Simulation summary

Crystal & Case & Functional & Remark & Result \\
\hline
β-Si3N4(0001) with 6.0 OH and 6.0 NH per nm², carrying the product of O-H* + Ru(PhEt)(Et-chd) → O-Ru(PhEt)(Et-chd·H)* & reaction Ru(PhEt)(Et-chd·H)* + H2 → Ru(Et-chd·H)(H2)* + PhEt (with further changes of bonds), 1.50 nm² periodic slab model & rev-vdW-DF2//r2SCAN+rVV10 & not checked against measurements; a lower path may exist; from a constrained structure, not a true saddle; the ligand could probably leave far faster unaided; the slab has a lower form & activation barrier relative to the adsorbed state 1.05 eV; TS energy relative to separated reactants 0.96 eV \\
clean TiN(100) & reaction C4H12NSi* → CH3* + C3H9NSi* at a full inhibitor layer of bis(dimethylamino)dimethylsilane (bound by SiMe2(NMe2)2 → SiC4H12N* + C2H6N*; 1.1 per nm²), 1.78 nm² periodic slab model & rev-vdW-DF2//r2SCAN+rVV10 & r2SCAN+rVV10 missed its lab check on layers' densities and losses & E$_{a}$ 1.73 eV \\
amorphous HfO$_{2}$ with a surface F density of 6.7 nm⁻² & reaction [C6H7N]* + HfCl4 → [C6H7N]·HfCl4 at a full inhibitor layer of aniline (bound by aniline → aniline*; 3.3 per nm²), 1.19 nm² periodic slab model & HSE06-D3(BJ)//r2SCAN+rVV10 & not checked against measurements; an unconfirmed saddle; one patch of a glass that a learned potential made; the slab has a lower form & activation barrier relative to the adsorbed state 0.59 eV \\
amorphous SiO2 with 4.1 OH per nm² & reaction C7H5O2* + H* → PhCOOH at a full inhibitor layer of benzoic acid (bound by PhCOOH + OH* → C7H5O2* + H2O; 3.4 per nm²), 1.45 nm² cell & HSE06-D3(BJ)//r2SCAN+rVV10 & r2SCAN+rVV10 missed its lab check on layers' densities and losses; an unconfirmed saddle; one patch of a glass that a learned potential made; the slab has a lower form & E$_{a}$ 0.97 eV; largest step barrier relative to a minimum on the path 1.04 eV \\